{"compound": "ScAgTiSe4", "space_group": "Imma", "method": "PET-OMat-S (machine-learned potential)", "lowest optical phonon at the zone centre (negative if imaginary) [cm⁻¹]": -65.77}
{"compound": "Ba3As2O8", "space_group": "R-3m", "method": "hybrid DFT (HSE06)", "mean electron mass [m_e]": 0.40}
{"compound": "Cu2SiSe4", "space_group": "I-42m", "method": "DFT (r2SCAN)", "lattice constant a [Å]": 5.434, "lattice constant c [Å]": 10.46, "density [g/cm³]": 5.066, "mean distance to the nearest neighbour [Å]": 2.313}
{"compound": "Cs2SnCl2At2", "space_group": "I4/mmm", "system": "pressurized to 0.5 GPa", "method": "hybrid DFT (HSE06)", "change in volume [%]": -3.629}
{"compound": "EuPd5", "space_group": "F-43m", "method": "DFT (r2SCAN)", "bulk modulus [GPa]": 130}
{"compound": "Au3BiSe4", "space_group": "C2/m", "method": "PET-OMAD-S (machine-learned potential)", "lowest optical phonon at the zone centre (negative if imaginary) [cm⁻¹]": -89.30}
{"compound": "ordered In0.5Al0.5N", "space_group": "Pca21", "method": "DFT (r2SCAN)", "mean electron mass [m_e]": 0.21}
{"compound": "Ba2NbO4", "space_group": "I4/mmm", "method": "LAK", "density of states within about 0.2 eV of the Fermi level [states/eV per atom]": 0.421}